According to r²SCAN+rVV10, Bi6AtO12 (No. 148) has a volume magnetization μ_0M of 0.039 T.
According to r²SCAN+U+rVV10, CuAs2F8 (No. 12) has a formation energy of -2.05 eV per atom.
At the r2SCAN level, Mg2ZrZn (No. 99) shows a R(450 nm) of 62 %, a R(550 nm) of 59 %, a R(633 nm) of 57 % and a R(650 nm) of 56 %.
According to r²SCAN + spin-orbit coupling, CaAlF5 (calcium pentafluoroaluminate) (No. 71) has a spin-splitting energy ΔE (VB) of 0.00 meV, a k-linear spin-splitting coefficient of the valence band of 0.00 eV Å, a magnitude of the conduction-band spin splitting of 0.00 meV and a linear spin-splitting coefficient of the conduction band of 0.00 eV Å.
At the r2SCAN level, MgPd5Au6 (Cmmm) shows a color coordinate L* of 79, an a* (CIELAB colour) of 2, a b* of 4 and a colour coordinate C* (CIELAB) of 5.
At the r2SCAN level, ScNiPtZn (No. 119) shows a R(450 nm) of 44 %, a R(550 nm) of 55 %, a R(633 nm) of 59 % and a R(650 nm) of 60 %.
At the r²SCAN shifted to the HSE06 gap level, EuLu2F8 (No. 12) shows a photon energy hν at the 1 per micron onset of direct absorption of 4.58 eV, a calculated onset–gap separation (E_onset − E_gap) of 0.59 eV, a photon energy hν at the 10 per micron onset of direct absorption of 6.68 eV, a coefficient of direct absorption for 589 nm light of 0.00 per μm and a limiting efficiency of a 0.5-micrometre-thick solar cell based on the direct absorption spectrum of 0.0 %.
According to r2SCAN, Pb(OH)I (lead hydroxyiodide) (No. 62) has a formation energy of -1.05 eV per atom.
At the HSE06 level, TlY(CO3)2 (No. 15) shows a calculated minimum direct band gap of 5.93 eV, a calculated band gap with SOC of 5.36 eV and a calculated SOC-corrected minimum direct gap of 5.57 eV.
At the r2SCAN level, Pd4Au3Zn2 (No. 12) shows an average Bader volume of Pd of 15.8 Å³, an average Bader volume of Au of 17.8 Å³ and an average Bader volume of Zn of 11.4 Å³.
At the r2SCAN level, Ba9Ge3N2 (No. 164) shows an ε_2^inter(0.5 eV) of 12, an ε_2^inter(0.75 eV) of 12, an ε_2^inter(1 eV) of 12, an ε_2^inter(1.25 eV) of 11, an ε_2^inter(1.5 eV) of 11 and an ε_2^inter(2 eV) of 14.
At the r2SCAN level, Ta6FeIn (No. 200) shows an average Ta Bader charge of 0.24 e, an average Fe Bader charge of -0.65 e and an average In Bader charge of -0.81 e.
According to r2SCAN, BaLaF5 (No. 15) has an average Ba Bader charge of 1.74 e, an average La Bader charge of 2.36 e and an average F Bader charge of -0.82 e.
According to r2SCAN, MnPt12In3 (P4/mmm) has a volume magnetization μ_0M of 0.21 T and a spin polarization at the Fermi level of 12 %.
According to r2SCAN, SrAgScS3 (No. 11) has a calculated minimum direct band gap of 1.09 eV.
According to r2SCAN, ZrGa (No. 141) has a NN Ga–Ga separation of 2.53 Å and a NN Zr–Ga separation of 2.82 Å.